Compound & Space group & System & Theory & Remark & ω_max(Γ) [cm⁻¹] \\
\hline
IrInO4 & I4_1md, No. 109 & - & DFT-PBEsol & without LO-TO splitting & 740 \\
CdZn3Hg2S5Se & Cm, No. 8 & at the lattice parameters of MgZn3Hg2S5Se & DFT-PBEsol & without LO-TO splitting & 324 \\
CaLaPt2As2 & P-3m1, No. 164 & - & DFT-r2SCAN & without LO-TO splitting & 217 \\
ScZrRh2 & Fm-3m, No. 225 & - & DFT-PBEsol & without LO-TO splitting & 246 \\
SrCuIn & C2/m, No. 12 & - & PET-OMat-S (machine-learned potential) & without LO-TO splitting & 152 \\
In2PAs & P3m1, No. 156 & - & HISS & without LO-TO splitting & 347 \\
InGa5P6 & P31m, No. 157 & - & DFT-PBEsol & without LO-TO splitting & 382 \\
BaPt2In & R-3m, No. 166 & - & DFT-HSE06 & without LO-TO splitting & 181 \\
ZrTa2C & Cmmm, No. 65 & - & PET-OMat-S (machine-learned potential) & without LO-TO splitting & 699 \\
Rb2AcBiS4 & P2/m, No. 10 & at a pressure of 4 GPa & DFT-HSE06 & without LO-TO splitting & 277 \\
FeAsTe & P21/c & -1% uniaxial strain along [010] & DFT-HSE06 & without LO-TO splitting & 352 \\
InGa3NP2As & Pmm2, No. 25 & - & DFT-r2SCAN & without LO-TO splitting & 556 \\